Computed values

According to DFT-PBEsol, a 2D form of BaFI has a computed energy gap of 4.20 eV.